DFT results

| compound | space group | theory | result |
|---|---|---|---|
| Bi₂FeGaO₆ | No. 14 | r²SCAN+U | nearest neighbours (Ga–O) 1.99 Å; nearest neighbours (Fe–O) 2.03 Å; nearest neighbours (Bi–O) 2.29 Å |
| LaRu₂PdGa₄ | No. 166 | r2SCAN | wavelength (dip in reflectance) 400 nm; reflectance (dip in reflectance) 44 % |